Computed values

formula  space group  case  method  remark  result
(100)-oriented tetragonal CaLa2Pt2 surface  P4/mbm, No. 127  11.9 Å thick film  GGA-PBEsol  -  specific surface energy 1.0 J/m²
(110)-oriented tetragonal CdSn4Te5 surface  I4, No. 79  20.9 Å thick film  TASK  -  CBM depth below vacuum 3.9 eV
cubic MnCo3Se4  P-43m, No. 215  substitutional Fe on the Mn site (FeMn), sublattice concentration 1/4  AM05  doubtful  net spin magnetization integrated over the cell 5.614 Bohr magnetons
BaCaRu2O6  Pmn21  -  GGA-PBEsol  -  mass density 6.621 g/cm³; mean NN distance 2.072 angstrom; a-axis lattice constant 7.781 angstrom; b lattice parameter 5.551 angstrom; c lattice constant 5.522 angstrom; average distance between Ca and its 8 nearest neighbours 2.538 angstrom
monoclinic LiInW2O8  C2/c, No. 15  neutral W vacancy defect (VW), 48-atom host supercell  HSE06 hybrid DFT  -  average outward relaxation of the first-neighbor shell around the defect -0.355 angstrom; largest displacement magnitude among host-lattice atoms 1.963 angstrom
CdI2  P-3m1  sheet, 4 layers  DFT-LDA  -  cleaving energy 0.1 J/m²
triclinic GaSeS  P1, No. 1  neutral Ga vacancy defect (VGa) (next to 2 S and 2 Se), 36-atom host supercell  r2SCAN meta-GGA  -  theoretical maximum gap around the Fermi energy 0.557 eV; theoretical gap between the highest occupied and lowest unoccupied levels 0.000 eV
monoclinic Pd4Au4Bi  C2/m, No. 12  -  HSE06 hybrid DFT  -  DOS within ~0.4 eV of EF 0.287 states/eV per atom
tetragonal Ti5Se4  I4/m, No. 87  -  r2SCAN meta-GGA  -  DOS within ~0.4 eV of EF 0.746 states/eV per atom
SrMgAg  -  (100) film, about 9 Å thick (on the ordered crystal's own axes), with Cd for the outermost Ag  r2SCAN meta-GGA  -  E_vac − EF 3.1 eV
(11-20)-oriented rhombohedral HfPd4Al3 surface  R-3m, No. 166  8.8 Å thick film  HSE06 hybrid DFT  -  E_vac − EF 4.5 eV
tetragonal Fe3Co3Pt  I4mm, No. 107  -  GGA-PBEsol  -  cell volume per atom 12 A^3/atom
triclinic MgTiSiO5  P1, No. 1  substitutional Cu on the Mg site (CuMg) (site 2 of 2), sublattice concentration 1/4  GGA-PBEsol  -  net spin magnetization integrated over the cell 0.999 Bohr magnetons; maximum spin magnetic moment on a single atom 0.600 Bohr magnetons
monoclinic RbBeCl3  C2/m, No. 12  neutral native Cl interstitial (Cl_i), 30-atom host supercell  r2SCAN meta-GGA  -  net spin magnetization integrated over the cell 1 Bohr magnetons; maximum spin magnetic moment on a single atom 0.357 Bohr magnetons
monoclinic Ga3SeS2  Cm, No. 8  2D form, 1L  r2SCAN+D3(BJ)  -  CBM effective mass 0.21 m_0
(100)-oriented tetragonal Be2Pr2GeO7 surface  P-421m, No. 113  3.8 Å thick film  PBEsol+U+SOC  not the ground state; doubtful: differences from other cells or methods may come from unequal k-meshes, smearings or other settings  maximum magnitude of the site-projected orbital moment 1.289 Bohr magnetons
trigonal Pd2BiTe3  P-3m1, No. 164  substitutional Se on the Te site (SeTe), sublattice concentration 1/18  r2SCAN meta-GGA  -  ΔE_sub 0.1 eV
hexagonal Ru2CoNi  P-6m2, No. 187  -  r2SCAN meta-GGA  -  DOS within ~0.2 eV of EF 0.921 states/eV per atom; Fermi-surface average of vF 3.743 10⁵ m/s; spin polarization around the Fermi energy 16.72 %; maximum spin magnetic moment on a single atom 1.557 Bohr magnetons
WTi3Mo2C6  C2/m  -  r2SCAN+SOC  -  DOS within ~0.4 eV of EF 0.316 states/eV per atom
monoclinic TlAsSe3  P21, No. 4  -  GGA-PBEsol  -  shortest interatomic distance d_min 2.321 angstrom
A15 Mo3Sn  Pm-3n, No. 223  -  DFT-LDA  -  DOS within ~0.4 eV of EF 0.565 states/eV per atom
rhombohedral Co3NiO8  R-3m, No. 166  -  DFT-LDA  -  DOS within ~0.4 eV of EF 0.749 states/eV per atom; spin polarization around the Fermi energy -36.60 %; maximum spin magnetic moment on a single atom 0.580 Bohr magnetons
MoSTe  -  substitutional W on the Mo site (WMo) (8-fold site) in a sheet, sublattice concentration 1/12  MACE-MPA-0 (machine-learned potential)  -  ΔE_sub 0.4 eV
orthorhombic CdSn7O8  Amm2, No. 38  neutral Sn vacancy defect (VSn) (site 3 of 5), 32-atom cell, μi = μi(pure element)  DFT-LDA  doubtful: it includes the strain energy of another functional's geometry  ΔEf 2.9 eV